ordered Ge0.875Si0.125 (space group Pmm2), -3% biaxial strain in the (100) plane by GGA-PBE -> strain energy 20.22 meV per atom, mean in-plane stress (negative in compression) -4.771 GPa
tetragonal perovskite BaTiO3, -1% uniaxial strain along [100] by GGA-PBE -> strain energy 0.762 meV per atom, σ_uniaxial (tensile > 0) -1.811 GPa
Cd2InGaO5 (space group P63/mmc), -0.8% biaxial strain in the (10-10) plane by MACE-MPA-0 (machine-learned potential) -> strain energy 0.962 meV per atom, mean in-plane stress (negative in compression) -1.362 GPa
Ru9Pt (space group P-6m2), -1.5% biaxial strain in the (10-10) plane, other dimensions held by r²SCAN (remark: doubtful) -> strain energy 15.86 meV per atom